Calculated properties

DFT (r2SCAN) run on amorphous InGaZnO4, O atom (bonded to 2 In and 1 Zn; 2.81 Å from the defect) at an O vacancy holding one H (charge -1; as H on metal; the missing O was bonded to 1 In, 1 Ga and 2 Zn; nearest metals Ga at 1.7 Å, Zn at 2.0 Å, Zn at 2.4 Å, In at 3.1 Å and Ga at 3.2 Å) (remark: not checked against measurements; a learned potential made the glass; it may ionize in a larger cell; metals trap two of the electrons, and in HSE06 such forms are almost never as stable as charge +1; without the cell's charged background, about 0.2 eV higher per unit of positive charge; with the core hole its sign may differ) finished: initial-state O 1s binding-energy shift (relative to its element's mean in the defect-free film) = -0.90 eV, initial-state O 1s binding-energy shift (relative to the same atom without the defect) = 0.16 eV